Computed values

crystal	system	method	remark	core-level Hf 4f7/2 binding-energy shift (relative to Hf bonded to 4 O in gaseous Hf(OtBu)4) [eV]	initial-state part of the Hf 4f7/2 shift (relative to Hf bonded to 4 O in gaseous Hf(OtBu)4) [eV]	final-state (screening) part of the Hf 4f7/2 shift (relative to Hf bonded to 4 O in gaseous Hf(OtBu)4) [eV]
hydroxylated monoclinic HfO₂(1̄11) surface (2.3 terminal OH/nm², 2.3 bridging OH/nm²)	Hf atom (in C8H19HfO3; bonded to 3 O, and to 2 O of the surface) of the adsorbed product of the step O-Hf(OtBu)3* + H2O → O-Hf(OH)(OtBu)2* + tBuOH (earlier: Hf(OtBu)4 binds at O-H and loses OtBu as tBuOH), adsorbate coverage of 0.76 per nm²	r2SCAN ΔSCF on r2SCAN+rVV10 geometries	not checked against measurements; the product may have lower forms; less sure for a transition metal in a compound	0.29	1.23	-0.94